Simulation summary

Crystal & Space group & Case & Method & Remark & Result \\
\hline
BaSrCa$_2$Cu & P2/m & lutetium-for-barium substitution (LuBa), 1 in every 6 substituted & DFT (r2SCAN) & - & density of states within about 0.4 eV of the Fermi energy 0.972 states/eV per atom \\
L12 PdCu$_3$ & - & tantalum-for-copper substitution (TaCu), 1 in every 24 substituted & HSE12s & - & density of states within about 0.4 eV of the Fermi energy 0.196 states/eV per atom \\
RhPb$_2$ & I4/mcm & - & DFT (r2SCAN) & - & density of states within about 0.4 eV of the Fermi energy 0.545 states/eV per atom \\
Ti4IrAg & P4/mmm & - & r2SCAN-L & - & density of states within about 0.4 eV of the Fermi energy 0.584 states/eV per atom \\
Nb3B2 & P4/mbm & - & r2SCAN+rVV10 & - & density of states within about 0.4 eV of the Fermi energy 0.286 states/eV per atom \\
Ca$_4$AuAg$_2$In & R$\bar{3}$m & gallium-for-gold substitution (GaAu), 1 in every 4 substituted & r2SCAN+SOC & - & density of states within about 0.4 eV of the Fermi energy 0.554 states/eV per atom \\
Sc$_3$Ir$_2$NiSn$_3$ & P$\bar{6}$2m & indium-for-tin substitution (InSn), doped with 11.1% indium & vdW-DF-cx & - & density of states within about 0.4 eV of the Fermi energy 0.401 states/eV per atom \\
ScCoTiSi$_2$ & C2/m & - & hybrid DFT (HSE06) & - & density of states within about 0.4 eV of the Fermi energy 0.333 states/eV per atom \\
2H-NbSe2 & P63/mmc & - & MS0 & - & density of states within about 0.4 eV of the Fermi energy 0.696 states/eV per atom \\
Ag$_3$Cu & P$\bar{6}$m2 & zinc-for-copper substitution (ZnCu), 1 in every 9 substituted & DFT (r2SCAN) & - & density of states within about 0.4 eV of the Fermi energy 0.295 states/eV per atom \\
PdNi$_4$AlP & P4/mmm & - & HISS & - & density of states within about 0.4 eV of the Fermi energy 0.127 states/eV per atom \\
Ba$_2$Au$_5$SbAs$_2$ & P$\bar{4}$m2 & - & MS0 & doubtful & density of states within about 0.4 eV of the Fermi energy 0.309 states/eV per atom \\
Ta$_5$MoN$_6$ & P$\bar{6}$ & neutral antisite molybdenum on the tantalum sublattice (MoTa) (site 3 of 4), cell size N$_{atoms}$ = 36 & DFT-PBEsol & - & density of states within about 0.4 eV of the Fermi energy 0.339 states/eV per atom \\
PdHgRh$_2$O$_6$ & Cmmm & nitrogen-for-oxygen substitution (NO) (2-fold site), 1 in every 18 substituted & hybrid DFT (HSE06) & - & density of states within about 0.4 eV of the Fermi energy 0.207 states/eV per atom \\
Mg4In3 & P63/m & - & DFT-PBEsol & - & density of states within about 0.4 eV of the Fermi energy 0.419 states/eV per atom \\
FrGaP & Immm & silicon-for-phosphorus substitution (SiP), doped with 10% silicon & DFT-PBEsol & - & density of states within about 0.4 eV of the Fermi energy 0.258 states/eV per atom \\
RuCoAl & F$\bar{4}$3m & - & rMS-RPBEl & - & density of states within about 0.4 eV of the Fermi energy 0.703 states/eV per atom; spin polarisation of the electronic states near the Fermi level -13.65 %; largest atomic spin magnetic moment 1.793 μ_B \\
La$_3$Ni$_8$Au & Cm & neutral lanthanum vacancy defect (VLa) (next to 4 La and 12 Ni), cell size N$_{atoms}$ = 36 & v2-sregTM & - & density of states within about 0.4 eV of the Fermi energy 0.845 states/eV per atom \\
Ti$_8$SiC$_3$ & R$\bar{3}$m & tantalum-for-titanium substitution (TaTi) (3-fold site), 1 in every 16 substituted & MS-B86bl & - & density of states within about 0.4 eV of the Fermi energy 0.687 states/eV per atom \\
AlB2-type magnesium diboride & P6/mmm & molybdenum-for-magnesium substitution (MoMg), 1 in every 8 substituted & DFT (r2SCAN) & - & density of states within about 0.4 eV of the Fermi energy 0.295 states/eV per atom \\
YGaAl2 & P4/mmm & Tl substituting for Al, 1 in 16 & HISS+SOC & - & density of states within about 0.4 eV of the Fermi energy 0.294 states/eV per atom \\
Ti$_5$Nb$_3$C$_4$ & Cm & neutral boron at an interstitial site (B$_\text{i}$), cell size N$_{atoms}$ = 24 & MS-PBEl & - & density of states within about 0.4 eV of the Fermi energy 0.524 states/eV per atom \\
Nb6AsPS12 & Pm & - & DFT-PBEsol & - & density of states within about 0.4 eV of the Fermi energy 0.437 states/eV per atom \\
Ir$_2$Zn$_2$Ga & P4/mbm & tin-for-zinc substitution (SnZn), 1 in every 12 substituted & DFT-PBEsol & - & density of states within about 0.4 eV of the Fermi energy 0.328 states/eV per atom \\
V$_2$W$_6$CN$_7$ & P3m1 & phosphorus-for-nitrogen substitution (P$_\text{N}$) (site 7 of 7), doped with 4.76% phosphorus & hybrid DFT (HSE06) & - & density of states within about 0.4 eV of the Fermi energy 0.344 states/eV per atom \\
Hf$_3$ZrN & Pm$\bar{3}$m & neutral antisite zirconium on the hafnium sublattice (ZrHf), cell size N$_{atoms}$ = 35 & DFT (r2SCAN) & - & density of states within about 0.4 eV of the Fermi energy 0.799 states/eV per atom \\
TiNbAl$_2$ & P4/mmm & - & HISS & - & density of states within about 0.4 eV of the Fermi energy 0.422 states/eV per atom \\
Mg$_2$In$_3$MnS$_8$ & R$\bar{3}$m & gallium-for-magnesium substitution (GaMg), 1 in every 4 substituted & r2SCAN+rVV10 & - & density of states within about 0.4 eV of the Fermi energy 0.127 states/eV per atom; spin polarisation of the electronic states near the Fermi level 99.93 %; net spin magnetisation per cell 9 μ_B; largest atomic spin magnetic moment 4.354 μ_B \\
Mg6Ga5N & R-3c & Al substituting for Ga (10-fold site), 1 in 10 & DFT (r2SCAN) & - & density of states within about 0.4 eV of the Fermi energy 0.257 states/eV per atom \\
Ta$_2$NbAl$_9$ & I4/mmm & silicon-for-aluminum substitution (SiAl) (site 4 of 4), 1 in every 36 substituted & r2SCAN+rVV10 & - & density of states within about 0.4 eV of the Fermi energy 0.160 states/eV per atom \\
Pt$_6$Al$_8$Si & R$\bar{3}$ & - & DFT (r2SCAN) & - & density of states within about 0.4 eV of the Fermi energy 0.170 states/eV per atom; G$_{VRH}$ 88.12 GPa; E$_{VRH}$ 225.9 GPa; elastic tensor component C$_{11}$ 278.5 GPa; elastic tensor component C$_{12}$ 125.0 GPa; elastic tensor component C$_{13}$ 108.3 GPa \\
Ta3Nb2CN4 & P3m1 & neutral N vacancy (site 4 of 4), 40-atom cell & DFT-PBEsol & - & density of states within about 0.4 eV of the Fermi energy 0.270 states/eV per atom \\